formula & symmetry & system & functional & remark & formation energy [eV] \\
\hline
orthorhombic CoNi$_{3}$Si$_{8}$ & Pmmm, no. 47 & neutral boron interstitial defect, 24-atom cell, μ$_{i}$ = μ$_{i}$(pure element) & GGA-PBE & doubtful: it includes the strain energy of another functional's geometry & 4.03 \\
tetragonal Hf$_{2}$Ge & I4/mcm, no. 140 & neutral missing germanium atom, 24-atom supercell, Ge-rich conditions & GGA-PBEsol & doubtful: it includes the strain energy of another functional's geometry & 3.62 \\
ZrOSe & P4/nmm & neutral Se vacancy, 24-atom cell, from the pure elements & GGA-PBEsol & - & 2.74 \\
NiAs-type PtSn & P6$_{3}$/mmc, no. 194 & neutral missing platinum atom, 32-atom supercell, Sn-rich conditions & SevenNet-l3i5 (machine-learned potential) & - & 0.14 \\
SrTiO3 & P4mm & neutral O vacancy (4-fold site), 40-atom cell, from the pure elements & GGA-PBE & - & 5.06 \\
Ti$_{2}$N$_{2}$FBr & - & neutral missing nitrogen atom (site 2 of 2) in a sheet, 24-atom cell, μ$_{i}$ = μ$_{i}$(pure element) & LDA & doubtful: it includes the strain energy of another functional's geometry & 2.70 \\
antifluorite Na2S & Fm-3m & neutral S interstitial, 48-atom cell, S-rich & SevenNet-l3i5 (machine-learned potential) & - & 0.76 \\
β-Si$_{3}$N$_{4}$ & - & neutral missing silicon atom, 28-atom supercell, N-rich conditions & GGA-PBEsol & - & 8.98 \\
zinc-blende AlP & F-43m & neutral P vacancy, 54-atom cell, P-rich & GGA-PBE & - & 4.27 \\
WZ AlAs & - & neutral missing aluminum atom, 36-atom supercell, As-rich conditions & MACE-MPA-0 (machine-learned potential) & - & 2.59 \\
monoclinic Ti$_{6}$GaAl$_{5}$ & C2/m, no. 12 & neutral missing aluminum atom (site 1 of 3), 36-atom cell, μ$_{i}$ = μ$_{i}$(pure element) & MACE-MPA-0 (machine-learned potential) & - & 2.61 \\
cubic BaHfS$_{3}$ & Pm$\bar{3}$m, no. 221 & neutral hafnium on the barium site, 40-atom cell, μ$_{i}$ = μ$_{i}$(pure element) & PET-MAD-S 1.6 (machine-learned potential) & - & 7.36 \\
trigonal Hf$_{2}$ZrC$_{3}$ & P$\bar{3}$m1, no. 164 & neutral native carbon interstitial, 24-atom cell, μ$_{i}$ = μ$_{i}$(pure element) & r2SCAN+SOC & doubtful: it includes the strain energy of another functional's geometry & 4.25 \\
trigonal ordered MgS$_{0.875}$Se$_{0.125}$ & P3m1, no. 156 & neutral missing sulfur atom (site 6 of 7), 48-atom cell, μ$_{i}$ = μ$_{i}$(pure element) & PET-OMat-S (machine-learned potential) & - & 4.33 \\
Mo2SSe3 & P3m1 & neutral S vacancy, under -1% of biaxial strain in the (0001) plane, 24-atom cell, from the pure elements & PBE+D3(BJ) & - & 3.51 \\
Ge7Si5 & P1 & neutral Ge vacancy (next to 2 Ge and 2 Si), 36-atom cell, Ge-rich & SevenNet-0 (machine-learned potential) & - & 1.81 \\